DFT results

Compound  System  Method  Remark  Initial-state Sn 3d binding-energy shift from the perfect crystal (one atom 4.8 Å from the defect's centre, the lower in value of 2 sorts there) [eV]  Initial-state Sn 3d binding-energy shift from the perfect crystal (one atom 4.8 Å from the defect's centre, the higher in value of 2 sorts there) [eV]
cassiterite (SnO2)  complex formed by niobium incorporated on the tin sublattice and indium incorporated on the tin sublattice, q = 0  DFT-r2SCAN  such values missed their lab check, which had only other elements  -0.25  0.11